Compound & Case & Functional & Remark & C 1s core-level binding energy (CLBE, Fermi-level reference, aligned to one measured peak) [eV] \\
\hline
pristine tungsten (110) substrate & C atom (bonded to 3 H and C) of intact adsorbed EtSH, adsorbed at a surface density of 0.88 × 10¹⁴ per cm² & r2SCAN ΔSCF on r2SCAN+rVV10 geometries & its lab check passed, but had no case like this; at best metastable, as a reacted form is lower; a charge-transfer final state, so the main line may lie higher & 285.31 \\
bare NiSi(010), in the setting Pnma, whose b is the shortest axis & C atom (bonded to H and 2 C, and to Ni of the surface; one of 2 alike) of intact adsorbed pyridine, coverage 0.89 per nm² & RPBE ΔSCF on r2SCAN+rVV10 geometries & its lab check passed, but had no case like this; the thin slab distorts; the surface is metastable, as it has a lower form & 284.52 \\